Computed values

crystal & space group & case & functional & static SCPH frequency of the lowest zone-center optical mode at 300 K using an MLIP [1/cm] \\
\hline
TcO$_{3}$ & No. 221 & temperature: 300 & PET-MAD, anharmonic (SCPH), static frequency at 300 K, on a structure that the potential relaxed and DFT didn't & 263 \\
Sc$_{3}$Ni$_{5}$Cu$_{7}$Cd$_{3}$ & No. 186 & temperature: 300 & PET-MAD, anharmonic (SCPH), static frequency at 300 K, on a structure that the potential relaxed and DFT didn't & 17 \\